Calculated properties

We ran DFT-PBEsol on the point defect Be_Ga (site 2 of 3) in orthorhombic indium gallium arsenide InGa₂As₃ [Pmm2, No. 25] (substituted fraction x = 1/8) (remark: doubtful) and found that its ΔE_sub is 0.66 eV.